GGA-PBE predicts that the (11-20) surface plane of In2PSb (P3m1) (6.6 Å film) (remark: doubtful: it includes the strain energy of another functional's geometry) has a surface energy σ of 0.37 J m-2.